First-principles data

1. cubic Pd(111)/orthorhombic Cu3Sn(100) stack: r2SCAN+rVV10 work of separation 3.77 J/m2, shortest nearest-neighbor distance across the interface 2.60 Å, work function of the film minus that of the substrate 0.611 eV
2. hexagonal NbGe2(10-10)/trigonal AgScSe2(10-10) stack: r2SCAN+rVV10 (remark: this method failed a lab check: work of separation) work of separation 1.40 J/m2